Calculated properties

We ran MS-B86bl on SrPd2InSi in P4/nmm and found that its density of states N(E) averaged over approximately EF ± 0.4 eV is 0.512 states/eV per atom.